1. amorphous In-Ga-Zn oxide (In:Ga:Zn = 3:2:1), O atom (bonded to 2 In and 2 Ga; 3.62 Å from the defect) at interstitial H (charge -1; as H on metal; nearest metals In at 1.8 Å, Ga at 2.4 Å, Ga at 2.9 Å, In at 2.9 Å and Zn at 3.0 Å): LAK on r²SCAN geometries (remark: such values missed their lab check; a learned potential made the glass; usually not the lowest form at this charge) ¹⁷O NMR quadrupolar coupling parameter C_Q 2.43 MHz